Simulation summary

r²SCAN-D4//ωB97X-D3(BJ) run on gas-phase dissociative electron attachment e⁻ + In(NHMe) → In⁻ + NHMe (remark: not checked against measurements; an atom's spin-orbit lowering may be too small) finished: thermodynamic threshold (T = 0 K) = 2.10 eV
CCSD(T)//ωB97X-D3(BJ) run on the gas-phase dissociative electron attachment e⁻ + GaCl(PH3) → Ga(PH3) + Cl⁻ (remark: not checked against measurements) finished: thermodynamic threshold (T = 0 K) = 1.14 eV